## H-lanthanum orthoborate
DFT-r2SCAN results
magnetic moment: 0.00 Bohr magnetons per atom

## GeTe (germanium(II) telluride) (space group R-3m, No. 166)
r2SCAN+D4 results
magnetic moment: 0.00 Bohr magnetons per atom

## AlOCl (aluminum chloride oxide) (space group Pmmn, No. 59)
optB86b-vdW results
magnetic moment: 0.00 Bohr magnetons per atom

## ThNI (space group R-3m)
HSE06+D3 results
magnetic moment: 0.00 Bohr magnetons per atom

## CrAlGe (space group Fdd2)
DFT-r2SCAN results
magnetic moment: 0.00 Bohr magnetons per atom
measured: CrAlGe (TiSi2 type, orthorhombic, Fddd): saturation moment per atom = 0.138 μB (5 K, Arrott plot)

## Ti3C2P2 (space group P-3m1)
DFT-r2SCAN results
magnetic moment: 0.00 Bohr magnetons per atom

## ZrGa2 (space group Cmmm, No. 65)
DFT-r2SCAN results
magnetic moment: 0.00 Bohr magnetons per atom

## CdGeI3 (space group P-31m, No. 162)
r2SCAN+D4 results
magnetic moment: 0.00 Bohr magnetons per atom

## TlZnF3 (space group Pm-3m, No. 221)
DFT-r2SCAN results
magnetic moment: 0.00 Bohr magnetons per atom

## BaAuH (space group P6_3/mmc, No. 194)
r2SCAN+rVV10 results
magnetic moment: 0.00 Bohr magnetons per atom

## VWSi4 (space group F222, No. 22)
DFT-r2SCAN results
remark: the magnetic order is undecided
magnetic moment: 0.13 Bohr magnetons per atom

## La2C2Cl (space group C2/c, No. 15)
r2SCAN+rVV10 results
magnetic moment: 0.00 Bohr magnetons per atom

## SrCd2I6 (space group P-31m, No. 162)
r2SCAN+rVV10 results
magnetic moment: 0.00 Bohr magnetons per atom

## YbNiGa (space group Pnma, No. 62)
DFT-r2SCAN results
magnetic moment: 0.00 Bohr magnetons per atom

## ScThAsTe2 (space group Cmcm, No. 63)
DFT-r2SCAN results
magnetic moment: 0.00 Bohr magnetons per atom

## ScTiSb (space group Cmcm, No. 63)
r2SCAN+rVV10 results
magnetic moment: 0.00 Bohr magnetons per atom

## CoNiGaGe (space group P2_1, No. 4)
DFT-r2SCAN results
remark: the magnetic order is undecided
magnetic moment: 0.00 Bohr magnetons per atom

## CaAl2ThO6 (space group Pmn2_1, No. 31)
DFT-r2SCAN results
magnetic moment: 0.00 Bohr magnetons per atom

## K2Zn3O4 (space group C2/c, No. 15)
DFT-r2SCAN results
magnetic moment: 0.00 Bohr magnetons per atom

## Tl2ZnI4 (space group P2_1/m, No. 11)
r2SCAN+rVV10 results
magnetic moment: 0.00 Bohr magnetons per atom

## TlScO2 (space group R-3m)
DFT-r2SCAN results
magnetic moment: 0.00 Bohr magnetons per atom

## WON (space group P2_1/c, No. 14)
DFT-r2SCAN results
magnetic moment: 0.00 Bohr magnetons per atom

## SrCaZn2F8 (space group I-4, No. 82)
r2SCAN+rVV10 results
magnetic moment: 0.00 Bohr magnetons per atom

## BaPdH (space group Cmcm, No. 63)
DFT-r2SCAN results
magnetic moment: 0.00 Bohr magnetons per atom

## DyIrSi (space group Pnma)
DFT-r2SCAN results
remark: 4f moments left out
magnetic moment: 0.00 Bohr magnetons per atom

## CoTiTe (space group F-43m, No. 216)
r2SCAN+rVV10 results
magnetic moment: 0.19 Bohr magnetons per atom

## BaSrPt (space group R3m, No. 160)
DFT-r2SCAN results
magnetic moment: 0.00 Bohr magnetons per atom

## DyRhSi (space group Pnma, No. 62)
DFT-r2SCAN results
remark: 4f moments left out
magnetic moment: 0.00 Bohr magnetons per atom

## TaOsTe4 (space group Pmn2_1, No. 31)
r2SCAN+rVV10 results
magnetic moment: 0.00 Bohr magnetons per atom

## PbLaBiO6 (space group P312, No. 149)
r2SCAN+rVV10 results
magnetic moment: 0.00 Bohr magnetons per atom

## MgGa2Se4 (space group R-3m)
HSE06+D3 results
magnetic moment: 0.00 Bohr magnetons per atom

## RbBaNiF7 (space group Cc, No. 9)
r2SCAN+U results
magnetic moment: 0.00 Bohr magnetons per atom